DFT results

ordered Ta0.5Nb2.5Fe in I4/mmm
functional: PET-OMat-S (machine-learned potential)
formation energy from the elements: 0.01 eV atom⁻¹

Sn2PtS3Se3 in Cm
functional: r²SCAN
remark: doubtful: it includes the strain energy of another functional's geometry
formation energy from the elements: -0.47 eV atom⁻¹

In2Ga2Al3As7 in R3m
functional: GGA-PBEsol
formation energy from the elements: -0.31 eV atom⁻¹

Al2BiSbO8 in Cmmm
functional: HSE
formation energy from the elements: -1.89 eV atom⁻¹